In6AlP4As3 (R3m, #160)
functional: PET-OMat-S (machine-learned potential)
K_0: 56 GPa

ordered Zn0.5Hg0.5S (P-4m2, #115)
functional: DFT-PBEsol
K_0: 69 GPa